1. nickel zinc gallium arsenide Ni5Zn3GaAs [P4mm]: r2SCAN+rVV10 formation energy from the elements -0.20 eV/atom
2. GdCd5AlSn5Sb3As9 [P1]: HSEsol formation energy from the elements -0.22 eV/atom
3. CaHf15C8N8 [Pm]: LDA formation energy from the elements -1.58 eV/atom
4. scandium nickel germanide ScNi4Ge [Cccm]: r²SCAN formation energy from the elements -0.43 eV/atom
5. barium iridium phosphide BaIr2P4 [I4/mmm]: r²SCAN formation energy from the elements -0.80 eV/atom
6. Cd6ZnSb2Te4 [P2_1/c]: r2SCAN+rVV10 formation energy from the elements -0.33 eV/atom
7. nickel palladium silicide NiPd2Si3 [Pnma], no spin: r²SCAN formation energy from the elements -0.47 eV/atom
8. Hf27Os26Cu intermetallic [Pm-3m], no spin: r²SCAN formation energy from the elements -0.75 eV/atom
9. PbTiGeO6 [P2_1/c]: r2SCAN+rVV10 formation energy from the elements -2.08 eV/atom
10. Sr4Cu(AsO4)3 [I-42d]: r²SCAN formation energy from the elements -2.24 eV/atom
11. Lu2TeS2 [R-3m]: rev-vdW-DF2 formation energy from the elements -1.76 eV/atom
12. AgTaO3 [R-3c]: r2SCANh formation energy from the elements -2.25 eV/atom
13. Zr8AgAl2Pb4N4 [Pm]: GGA-PBEsol formation energy from the elements -0.92 eV/atom
14. Cu16Cd8Sn7MoTe24Se8 [Cm]: r2SCAN+rVV10 formation energy from the elements -0.26 eV/atom
15. Sr3HgIn8I32 [C2/m]: optB86b-vdW formation energy from the elements -0.68 eV/atom
16. potassium platinum oxide KPtO3 [Pn-3]: r²SCAN formation energy from the elements -0.99 eV/atom
17. LiAgB2S4 [I-4]: r²SCAN formation energy from the elements -0.62 eV/atom
18. Zn2Al intermetallic [Pmma]: r²SCAN formation energy from the elements 0.04 eV/atom
19. monoclinic As2Se3: r2SCAN+rVV10 formation energy from the elements -0.14 eV/atom; vs expt.: formation enthalpy -102.5 kJ/mol (monoclinic, 298.15 K)
20. tantalum niobium sulfide TaNbS [P4/nmm]: r²SCAN formation energy from the elements -0.77 eV/atom
21. titanium nitride Ti3N2 [Immm]: r²SCAN formation energy from the elements -1.68 eV/atom
22. calcium cobalt phosphide CaCo2P2 [I4/mmm]: r²SCAN formation energy from the elements -0.86 eV/atom
23. cadmium beryllium telluride CdBeTe2 [I-42d]: r2SCAN+rVV10 formation energy from the elements -0.47 eV/atom
24. PuMo6S8 [R-3]: r²SCAN formation energy from the elements -1.05 eV/atom